Relaxed structures from a DFT study of Mg on Si's site at the C core of the Lomer edge dislocation in SiC (F-43m)

They can include metastable forms and reference structures, such as a clean host or a free molecule. Learned potentials proposed many of the starting structures, and made any amorphous part.

The defect in the dipole's cell (C280MgSi279, net moment 1.9 μB), relaxed in r2SCAN:
560
Lattice="15.3561 -15.482 -1.5404 15.3562 15.482 1.5401 0 0 12.3218" pbc="T T T"
C 23.544 -3.842 -0.131
Si 15.328 -13.815 0.001
C 16.978 -12.723 0.001
C 13.931 -12.643 0.001
Si 15.753 -9.397 0
Si 18.83 -9.445 0
Si 12.74 -9.323 0.001
Si 9.73 -9.212 0
C 20.43 -8.361 -0.001
C 14.278 -8.267 0
C 17.316 -8.305 0
C 8.188 -8.198 0
C 11.272 -8.211 0
Si 6.65 -5.165 0
Si 9.726 -5.165 0
Si 12.734 -5.075 0
Si 15.73 -4.99 0
Si 18.823 -4.946 0.002
Si 21.968 -4.898 -0.008
Si 25.122 -4.898 -0.005
C 8.188 -4.18 0
C 5.18 -4.062 0.001
C 11.196 -4.061 0
C 14.16 -3.907 0
C 17.208 -3.86 0
C 20.334 -3.789 0.004
C 26.755 -3.79 0.006
Si 7.038 -1.043 0
Si 9.337 -1.043 0
Si 4.186 -0.677 0.001
Si 12.19 -0.677 0
Si 1.14 -0.58 0.001
Si 15.236 -0.58 0
Si 18.333 -0.507 0.001
Si 28.756 -0.507 0.003
Si 21.484 -0.342 0.016
Si 25.605 -0.342 0.018
C 15.087 -14.898 1.542
Si 14.084 -11.561 1.543
Si 17.13 -11.631 1.541
C 18.763 -10.563 1.541
C 15.671 -10.487 1.541
C 12.68 -10.376 1.541
Si 8.188 -7.186 1.54
Si 11.273 -7.19 1.541
Si 14.289 -7.198 1.54
Si 17.328 -7.193 1.54
Si 20.436 -7.209 1.54
Si 23.545 -7.214 1.541
C 6.642 -6.179 1.541
C 9.735 -6.179 1.54
C 12.778 -6.121 1.54
C 15.787 -6.084 1.54
C 18.866 -6.077 1.54
C 21.984 -6.054 1.54
Si 8.188 -3.178 1.541
Si 5.254 -3.02 1.541
Si 11.121 -3.019 1.54
Si 14.028 -2.822 1.54
Si 17.07 -2.755 1.54
Si 20.219 -2.634 1.539
Si 26.871 -2.634 1.542
Mg 23.545 -2.34 1.541
C 6.774 -2.051 1.541
C 9.602 -2.051 1.54
C 3.94 -1.758 1.541
C 12.436 -1.757 1.54
C 15.442 -1.666 1.54
C 18.505 -1.602 1.54
C 28.584 -1.603 1.541
C 21.55 -1.359 1.54
C 25.539 -1.359 1.541
Si 6.242 1.435 1.541
Si 10.134 1.436 1.541
Si 3.058 1.6 1.541
Si 13.318 1.6 1.54
Si 16.405 1.667 1.54
Si 19.418 1.768 1.54
Si 27.671 1.768 1.541
Si 22.256 2.077 1.54
Si 24.834 2.077 1.541
C 8.189 2.406 1.541
C 4.786 2.654 1.541
C 11.591 2.653 1.541
C 14.755 2.759 1.54
C 17.803 2.838 1.54
C 20.702 3.045 1.54
C 26.388 3.045 1.541
C 23.545 3.321 1.54
Si 6.623 5.942 1.54
Si 9.754 5.942 1.54
Si 12.903 6.037 1.541
Si 15.98 6.085 1.541
Si 18.993 6.159 1.54
Si 22.003 6.27 1.54
C 8.188 7.102 1.54
C 11.303 7.121 1.54
C 14.417 7.176 1.541
C 17.455 7.214 1.541
C 20.461 7.271 1.54
Si 18.998 10.407 1.541
Si 12.91 10.536 1.543
Si 16.002 10.491 1.541
C 14.525 11.622 1.542
C 17.572 11.574 1.541
Si 15.325 -13.816 3.083
C 16.976 -12.724 3.082
C 13.929 -12.643 3.086
Si 15.752 -9.396 3.082
Si 18.83 -9.445 3.081
Si 12.74 -9.322 3.082
Si 9.73 -9.211 3.081
C 20.43 -8.361 3.081
C 14.278 -8.266 3.081
C 17.316 -8.305 3.081
C 8.189 -8.198 3.081
C 11.272 -8.21 3.081
Si 6.65 -5.165 3.081
Si 9.726 -5.165 3.081
Si 12.734 -5.075 3.081
Si 15.73 -4.99 3.081
Si 18.824 -4.946 3.078
Si 21.968 -4.897 3.087
Si 25.122 -4.898 3.089
C 8.188 -4.18 3.081
C 5.18 -4.062 3.081
C 11.196 -4.061 3.08
C 14.16 -3.907 3.08
C 17.208 -3.859 3.079
C 20.335 -3.789 3.075
C 26.755 -3.79 3.077
Si 7.038 -1.043 3.081
Si 9.337 -1.043 3.081
Si 4.186 -0.677 3.081
Si 12.19 -0.676 3.081
Si 1.14 -0.58 3.081
Si 15.236 -0.579 3.08
Si 18.333 -0.507 3.078
Si 28.757 -0.507 3.08
Si 21.485 -0.342 3.063
Si 25.607 -0.342 3.065
C 5.904 0.376 3.081
C 10.472 0.376 3.081
C 2.81 0.517 3.082
C 13.566 0.517 3.081
C 16.646 0.584 3.081
C 19.72 0.705 3.095
C 27.37 0.706 3.097
C 22.723 1.065 3.081
C 24.368 1.065 3.081
Si 8.189 3.577 3.081
Si 4.912 3.76 3.081
Si 11.465 3.76 3.081
Si 14.603 3.851 3.081
Si 17.65 3.921 3.082
Si 20.608 4.094 3.081
Si 26.482 4.095 3.082
Si 23.545 4.282 3.082
C 6.598 4.779 3.081
C 9.779 4.779 3.081
C 12.97 4.918 3.081
C 16.063 4.994 3.082
C 19.054 5.105 3.081
C 22.014 5.266 3.081
C 25.076 5.266 3.081
Si 11.298 8.273 3.082
Si 14.405 8.289 3.081
Si 17.444 8.283 3.081
Si 20.459 8.292 3.081
C 9.75 9.428 3.082
C 12.867 9.404 3.082
C 15.946 9.397 3.081
C 18.955 9.361 3.081
Si 14.663 12.727 3.082
Si 17.704 12.659 3.081
C 16.291 13.816 3.081
C 23.546 -3.842 3.212
C 15.073 -14.904 4.621
Si 14.082 -11.561 4.624
Si 17.128 -11.632 4.622
C 18.762 -10.564 4.622
C 15.67 -10.487 4.623
C 12.679 -10.376 4.622
Si 8.188 -7.186 4.621
Si 11.273 -7.189 4.621
Si 14.289 -7.198 4.621
Si 17.328 -7.192 4.621
Si 20.431 -7.215 4.625
Si 23.545 -7.216 4.624
C 6.641 -6.179 4.621
C 9.735 -6.179 4.621
C 12.778 -6.12 4.621
C 15.787 -6.083 4.621
C 18.866 -6.077 4.62
C 21.975 -6.063 4.631
Si 8.188 -3.177 4.621
Si 5.251 -3.019 4.621
Si 11.124 -3.019 4.621
Si 14.038 -2.822 4.62
Si 17.094 -2.758 4.618
Si 20.256 -2.668 4.612
Si 26.834 -2.668 4.613
Si 23.546 -2.541 4.6
C 6.772 -2.052 4.621
C 9.604 -2.051 4.621
C 3.933 -1.759 4.621
C 12.442 -1.758 4.62
C 15.459 -1.668 4.62
C 18.553 -1.607 4.618
C 28.537 -1.608 4.619
C 21.759 -1.472 4.609
C 25.331 -1.472 4.61
Si 6.241 1.435 4.622
Si 10.136 1.435 4.622
Si 3.056 1.599 4.622
Si 13.32 1.599 4.621
Si 16.408 1.666 4.622
Si 19.42 1.769 4.625
Si 27.67 1.769 4.627
Si 22.255 2.077 4.618
Si 24.836 2.078 4.619
C 8.189 2.406 4.622
C 4.785 2.653 4.622
C 11.592 2.653 4.621
C 14.757 2.758 4.622
C 17.804 2.839 4.626
C 20.702 3.046 4.623
C 26.388 3.046 4.623
C 23.545 3.319 4.622
Si 6.623 5.942 4.622
Si 9.754 5.942 4.622
Si 12.903 6.037 4.622
Si 15.981 6.085 4.622
Si 18.993 6.16 4.621
Si 22.003 6.271 4.621
C 8.189 7.102 4.622
C 11.303 7.121 4.622
C 14.418 7.176 4.622
C 17.455 7.215 4.622
C 20.462 7.272 4.621
Si 18.998 10.407 4.621
Si 12.91 10.536 4.62
Si 16.002 10.491 4.622
C 14.525 11.622 4.621
C 17.572 11.574 4.621
Si 15.318 -13.82 6.162
C 13.92 -12.651 6.162
C 16.972 -12.726 6.161
Si 15.753 -9.395 6.162
Si 18.829 -9.446 6.163
Si 12.74 -9.321 6.162
Si 9.73 -9.21 6.162
C 20.429 -8.363 6.164
C 14.278 -8.266 6.161
C 17.316 -8.304 6.161
C 8.189 -8.197 6.162
C 11.271 -8.209 6.162
Si 6.649 -5.164 6.162
Si 9.726 -5.164 6.161
Si 12.735 -5.074 6.161
Si 15.733 -4.989 6.161
Si 18.823 -4.949 6.159
Si 21.965 -4.887 6.157
Si 25.125 -4.888 6.158
C 8.188 -4.179 6.161
C 5.179 -4.061 6.162
C 11.197 -4.061 6.161
C 14.163 -3.906 6.161
C 17.214 -3.859 6.16
C 20.339 -3.791 6.159
C 26.75 -3.792 6.16
C 23.545 -3.699 6.168
Si 7.038 -1.043 6.161
Si 9.337 -1.042 6.161
Si 4.181 -0.678 6.162
Si 12.194 -0.677 6.161
Si 1.13 -0.583 6.162
Si 15.246 -0.582 6.16
Si 18.352 -0.516 6.159
Si 28.737 -0.516 6.16
Si 21.547 -0.369 6.153
Si 25.544 -0.369 6.155
C 5.901 0.375 6.161
C 10.475 0.375 6.161
C 2.804 0.515 6.162
C 13.573 0.515 6.161
C 16.66 0.578 6.16
C 19.755 0.677 6.161
C 27.335 0.677 6.162
C 22.728 1.066 6.16
C 24.362 1.065 6.161
Si 8.189 3.576 6.162
Si 4.91 3.76 6.162
Si 11.466 3.76 6.162
Si 14.605 3.85 6.162
Si 17.651 3.921 6.163
Si 20.609 4.096 6.161
Si 26.481 4.096 6.162
Si 23.545 4.282 6.162
C 6.598 4.778 6.162
C 9.779 4.778 6.162
C 12.971 4.918 6.162
C 16.064 4.994 6.163
C 19.054 5.106 6.162
C 22.015 5.267 6.162
C 25.075 5.267 6.162
Si 11.302 8.267 6.167
Si 14.406 8.289 6.162
Si 17.444 8.284 6.162
Si 20.459 8.293 6.161
C 9.759 9.418 6.173
C 12.868 9.404 6.162
C 15.946 9.398 6.162
C 18.955 9.361 6.162
Si 14.639 12.724 6.16
Si 17.694 12.659 6.161
C 16.273 13.814 6.161
C 15.073 -14.904 7.702
Si 14.082 -11.561 7.7
Si 17.127 -11.633 7.701
C 18.76 -10.566 7.701
C 15.669 -10.488 7.7
C 12.679 -10.376 7.701
Si 8.188 -7.185 7.702
Si 11.274 -7.189 7.702
Si 14.289 -7.197 7.701
Si 17.328 -7.193 7.701
Si 20.435 -7.209 7.701
Si 23.545 -7.212 7.701
C 6.641 -6.179 7.702
C 9.735 -6.178 7.702
C 12.779 -6.12 7.701
C 15.788 -6.082 7.701
C 18.868 -6.076 7.701
C 21.988 -6.042 7.701
Si 8.188 -3.177 7.702
Si 5.251 -3.019 7.702
Si 11.125 -3.018 7.701
Si 14.04 -2.822 7.701
Si 17.097 -2.759 7.701
Si 20.258 -2.669 7.701
Si 26.832 -2.67 7.702
Si 23.545 -2.531 7.701
C 6.772 -2.052 7.702
C 9.604 -2.051 7.701
C 3.932 -1.759 7.702
C 12.444 -1.759 7.701
C 15.463 -1.669 7.701
C 18.558 -1.61 7.701
C 28.531 -1.611 7.702
C 21.771 -1.478 7.701
C 25.319 -1.478 7.702
Si 6.239 1.434 7.702
Si 10.138 1.434 7.701
Si 3.052 1.597 7.702
Si 13.324 1.598 7.701
Si 16.415 1.662 7.701
Si 19.436 1.756 7.701
Si 27.654 1.756 7.702
Si 22.256 2.078 7.701
Si 24.835 2.078 7.702
C 8.189 2.405 7.701
C 4.782 2.652 7.702
C 11.594 2.652 7.701
C 14.762 2.755 7.701
C 17.813 2.831 7.701
C 20.703 3.045 7.701
C 26.387 3.045 7.702
C 23.545 3.318 7.701
Si 6.623 5.941 7.703
Si 9.755 5.941 7.703
Si 12.904 6.035 7.703
Si 15.98 6.086 7.702
Si 18.993 6.161 7.701
Si 22.003 6.272 7.701
C 8.189 7.101 7.704
C 11.305 7.118 7.706
C 14.417 7.177 7.702
C 17.455 7.215 7.702
C 20.462 7.273 7.702
Si 18.997 10.408 7.702
Si 12.911 10.532 7.701
Si 16 10.492 7.702
C 14.519 11.622 7.702
C 17.569 11.575 7.702
Si 15.324 -13.816 9.241
C 16.976 -12.724 9.241
C 13.929 -12.643 9.237
Si 15.752 -9.397 9.241
Si 18.829 -9.447 9.239
Si 12.74 -9.322 9.241
Si 9.73 -9.211 9.241
C 20.428 -8.363 9.237
C 14.278 -8.266 9.241
C 17.316 -8.305 9.241
C 8.188 -8.198 9.242
C 11.272 -8.21 9.241
Si 6.649 -5.164 9.242
Si 9.726 -5.164 9.242
Si 12.735 -5.074 9.242
Si 15.733 -4.989 9.242
Si 18.823 -4.949 9.243
Si 21.965 -4.888 9.244
Si 25.125 -4.888 9.246
C 8.188 -4.179 9.242
C 5.179 -4.061 9.242
C 11.197 -4.061 9.242
C 14.163 -3.906 9.241
C 17.214 -3.859 9.242
C 20.339 -3.791 9.243
C 26.75 -3.792 9.244
C 23.545 -3.699 9.235
Si 7.038 -1.042 9.242
Si 9.337 -1.042 9.242
Si 4.181 -0.678 9.242
Si 12.194 -0.677 9.241
Si 1.13 -0.582 9.243
Si 15.246 -0.582 9.241
Si 18.352 -0.516 9.243
Si 28.737 -0.516 9.244
Si 21.547 -0.369 9.248
Si 25.543 -0.369 9.25
C 5.901 0.375 9.242
C 10.475 0.375 9.242
C 2.804 0.515 9.242
C 13.573 0.515 9.242
C 16.66 0.578 9.242
C 19.755 0.677 9.241
C 27.334 0.677 9.242
C 22.728 1.066 9.242
C 24.362 1.065 9.243
Si 8.189 3.574 9.242
Si 4.91 3.758 9.242
Si 11.467 3.758 9.241
Si 14.606 3.849 9.241
Si 17.651 3.921 9.239
Si 20.609 4.096 9.24
Si 26.481 4.096 9.242
Si 23.545 4.282 9.241
C 6.597 4.776 9.242
C 9.78 4.776 9.242
C 12.973 4.915 9.242
C 16.064 4.994 9.24
C 19.055 5.106 9.241
C 22.015 5.267 9.241
C 25.075 5.267 9.241
Si 11.298 8.273 9.242
Si 14.405 8.289 9.242
Si 17.443 8.284 9.242
Si 20.459 8.293 9.242
C 9.745 9.44 9.242
C 12.865 9.406 9.242
C 15.944 9.399 9.242
C 18.954 9.362 9.242
Si 14.636 12.723 9.242
Si 17.692 12.659 9.242
C 16.27 13.812 9.242
C 15.087 -14.898 10.782
Si 14.083 -11.561 10.781
Si 17.13 -11.631 10.781
C 18.763 -10.563 10.781
C 15.671 -10.487 10.781
C 12.68 -10.376 10.782
Si 8.188 -7.186 10.782
Si 11.273 -7.19 10.782
Si 14.289 -7.198 10.782
Si 17.327 -7.193 10.782
Si 20.431 -7.215 10.777
Si 23.545 -7.216 10.779
C 6.641 -6.179 10.782
C 9.735 -6.179 10.782
C 12.778 -6.121 10.781
C 15.786 -6.084 10.781
C 18.865 -6.077 10.782
C 21.974 -6.064 10.77
Si 8.188 -3.177 10.782
Si 5.251 -3.019 10.782
Si 11.124 -3.019 10.782
Si 14.038 -2.822 10.782
Si 17.094 -2.758 10.783
Si 20.256 -2.668 10.79
Si 26.834 -2.668 10.791
Si 23.545 -2.541 10.802
C 6.772 -2.052 10.782
C 9.604 -2.051 10.782
C 3.933 -1.759 10.783
C 12.442 -1.758 10.782
C 15.459 -1.668 10.782
C 18.552 -1.607 10.784
C 28.537 -1.608 10.785
C 21.758 -1.472 10.793
C 25.33 -1.472 10.794
Si 6.24 1.435 10.782
Si 10.136 1.435 10.782
Si 3.055 1.599 10.782
Si 13.321 1.599 10.781
Si 16.408 1.666 10.78
Si 19.42 1.769 10.776
Si 27.669 1.769 10.778
Si 22.255 2.077 10.784
Si 24.836 2.078 10.785
C 8.189 2.405 10.782
C 4.784 2.653 10.782
C 11.592 2.652 10.782
C 14.758 2.757 10.781
C 17.804 2.838 10.776
C 20.702 3.046 10.779
C 26.388 3.046 10.78
C 23.545 3.319 10.781
Si 6.623 5.941 10.78
Si 9.754 5.941 10.781
Si 12.904 6.035 10.78
Si 15.981 6.085 10.781
Si 18.993 6.16 10.781
Si 22.003 6.271 10.781
C 8.188 7.101 10.779
C 11.304 7.119 10.779
C 14.417 7.176 10.782
C 17.455 7.215 10.782
C 20.461 7.272 10.782
Si 18.997 10.408 10.782
Si 12.91 10.532 10.784
Si 16 10.492 10.783
C 14.519 11.622 10.783
C 17.569 11.575 10.783
C 5.904 0.376 12.322
C 10.472 0.376 12.322
C 2.81 0.517 12.322
C 13.566 0.517 12.322
C 16.646 0.584 12.321
C 19.72 0.705 12.306
C 27.369 0.705 12.308
C 22.722 1.066 12.321
C 24.367 1.065 12.322
Si 8.189 3.576 12.322
Si 4.911 3.76 12.322
Si 11.465 3.76 12.322
Si 14.603 3.851 12.321
Si 17.65 3.921 12.32
Si 20.608 4.094 12.321
Si 26.482 4.095 12.322
Si 23.545 4.282 12.321
C 6.598 4.779 12.322
C 9.779 4.779 12.322
C 12.97 4.918 12.322
C 16.063 4.994 12.321
C 19.054 5.105 12.322
C 22.014 5.266 12.321
C 25.076 5.266 12.322
Si 11.302 8.267 12.318
Si 14.406 8.289 12.323
Si 17.444 8.283 12.322
Si 20.459 8.292 12.322
C 9.758 9.419 12.312
C 12.868 9.404 12.323
C 15.946 9.397 12.322
C 18.955 9.361 12.322
Si 14.639 12.724 12.325
Si 17.694 12.659 12.323
C 16.273 13.813 12.324
